Simulation summary

| Crystal | Symmetry | Theory | Remark | Result |
|---|---|---|---|---|
| MnLi2I6 | R-3, #148 | r²SCAN+rVV10 | - | largest atomic moment 3.58 μB; magnetisation 0.12 T; lead of parallel spins over the best other order 7 meV per magnetic atom |
| ReMn2CoO6 | P-1, #2 | r²SCAN+U | - | largest atomic moment 4.10 μB; magnetisation 0.20 T; lead of parallel spins over the best other order -16 meV per magnetic atom |
| MoCuF6 | P-1, #2 | r²SCAN+U | - | largest atomic moment 1.06 μB; magnetisation 0.11 T |
| KFeI4 | I222 | r²SCAN+rVV10 | - | largest atomic moment 3.71 μB; magnetisation 0.00 T; lead of parallel spins over the best other order -1 meV per magnetic atom |
| TcMnCl5 | C2/m, #12 | r²SCAN+U+rVV10 | - | largest atomic moment 4.43 μB; magnetisation 0.00 T; lead of parallel spins over the best other order -21 meV per magnetic atom |
| Cu4PtGd | F-43m, #216 | PBE | - | largest atomic moment 7.00 μB; magnetisation 0.96 T; size of the spin polarisation at Fermi level 13 %; lead of parallel spins over the best other order 11 meV per magnetic atom |
| V2F7 | Pna21, #33 | r²SCAN+U+rVV10 | the magnetic order is undecided | largest atomic moment 1.52 μB; magnetisation 0.00 T; lead of parallel spins over the best other order -4 meV per magnetic atom |
| Tc3O8 | Cmmm, #65 | r2SCAN | the magnetic order is undecided | largest atomic moment 0.45 μB; magnetisation 0.13 T; size of the spin polarisation at Fermi level 13 %; lead of parallel spins over the best other order 2 meV per magnetic atom |